Simulation summary

## O vacancy next to 2 N incorporated in place of 2 O near the interface of an amorphous SiO₂ film on amorphous InGaZnO₄ in model 2, in the amorphous InGaZnO₄, 6.6 Å away from interface 1
TASK results
remark: one site in one model; the defect moves or rebonds away from this site; an unsure charge correction; the same calculation in HSE06 missed its lab check
Et − Ev (+3/+2), a-InGaZnO₄: 1.11 eV

## V_O–N complex near the a-Al₂O₃/a-InGaZnO₄ interface, in the amorphous Al₂O₃, 2.0 Å away from interface 2
TASK results
remark: one site in one model; the glass itself may hold the carrier; the same calculation in HSE06 missed its lab check
Et − Ev (0/-1), a-InGaZnO₄: 1.78 eV